compound, symmetry, system, theory, remark, average DOS within approximately ±0.2 eV of the Fermi level [states/eV per atom]
Ni-Al compound NiAl2, I4/mmm, "(100) slab, t_film = 6.0 Å", DFT-PBEsol, doubtful, 0.617